Calculated properties

Q: What does GW (G₀W₀@PBE) give for ordered AlAs0.5Sb0.5 (space group R3m) (+4.5% shear strain between [1-100] and [0001])?
A: The calculated smallest valence-to-conduction band gap at the same k-point is 1.345 eV.